First-principles data

At the r2SCAN+D4 level, PaAsTe (space group P4/nmm, tetragonal) shows a V/N of 25.7 Å³ per atom.